Simulation summary

Co substituting for Al (Co_{Al}) in wurtzite AlN [P6_3mc, hexagonal] (charge +1, spin 5/2, about C3v symmetry, nucleus: Al with 4 N at 1.88 to 1.92 Å, 3.1 Å from the atom with the most spin, mean of 3 alike) was studied in PBEsol on HSE06 geometries (remark: the isotropic part lacks core polarization), where its a_iso(²⁷Al) equals 0.20 MHz and its ²⁷Al dipolar hyperfine coupling b (A∥ = a_iso + 2b) equals 0.96 MHz.

The vacancy-Zn pair (V_{Al}–Zn_{Al}) in alpha-Al2O3 (charge -2, spin 1, about C1 symmetry, nucleus: Al with 6 O at 1.83 to 1.99 Å, 1.92 Å from the atom with the most spin) was studied in PBEsol on HSE06 geometries (remark: the isotropic part lacks core polarization), where its a_iso(²⁷Al) equals -8.70 MHz and its ²⁷Al dipolar hyperfine coupling b (A∥ = a_iso + 2b) equals 0.45 MHz.